Within r²SCAN, a neutral palladium monovacancy (V_{Pd}) in tetragonal lanthanum palladium manganese germanide (LaPdMnGe2) (I-4m2) (vs. pure elements, 25 atoms/cell) is found to have a formation energy of 2.06 eV.
A substitutional tin impurity at the aluminum site (Sn_{Al}) (site 3 of 3) in monoclinic Nb-Ru-Al compound NbRu6Al5 (C2/m) (substitution level 1/10) was studied in PBEsol, where its density of states within about 0.4 eV of the Fermi level equals 0.605 states/eV per atom.
Within OFR2, tetragonal Cr4Mo2NbZrC4 (I4mm) is found to have a density of states within about 0.4 eV of the Fermi level of 0.639 states/eV per atom.
monoclinic copper tin antimonide (Cu3SnSb) (P21/m) was studied in HSE06, where its calculated band gap equals 0.00 eV.
Within HSE06, a neutral oxygen monovacancy (V_{O}) (next to 1 Fe) in tetragonal potassium titanium iron oxide (K2TiFeO6) (P4mm) (vs. pure elements, 40 atoms/cell) (remark: doubtful: it includes the strain energy of another functional's geometry) is found to have a formation energy of 0.02 eV.
Within PBEsol, the (111) surface of TiRh3 (Pm-3m) (6.6 Å film) is found to have a surface energy of 2.54 J/m².
Within LDA, a (110)-oriented surface of cubic Mn2As (dimanganese arsenide) (F-43m) (9.7 Å thick film) (remark: doubtful) is found to have a work function of 4.73 eV.
Within r2SCAN+D3(BJ), a sheet of Cr2Te2BrI (Pmm2) (1 layer) is found to have a mean distance to the nearest neighbour of 2.663 Å, a height between the outermost atoms of 6.037 Å, a lattice constant a of 3.816 Å and a lattice constant b of 5.439 Å.